Computed values

ZB gallium monoarsenide, (V_{Ga} + S_{As}) complex, charge -1, spin 1/2, about Cs symmetry, nucleus: Ga with 4 As at 2.44 to 2.47 Å, 2.44 Å from the atom with the most spin, mean of 2 alike by HSE (remark: the isotropic part lacks core polarization) → principal ⁶⁹Ga hyperfine value (smallest in size) -31.2 MHz, principal ⁶⁹Ga hyperfine value (middle in size) -36.0 MHz, principal ⁶⁹Ga hyperfine value (largest in size) -38.0 MHz
Pca2₁ ZrO2 with Mg on 6.25% and Ta on 12.5% of the cation sites, stress-free, one quasi-random Zr26Ta4Mg2O64 cell, single domain, axis 1 the long one and 3 along the polarization as counted from fluorite by HSE (remark: not checked against measurements) → piezoelectric constant e33 -1.59 C/m², piezoelectric constant e31 -2.71 C/m², piezoelectric constant e32 -1.91 C/m², piezoelectric constant e15 -0.40 C/m², piezoelectric constant e24 0.62 C/m²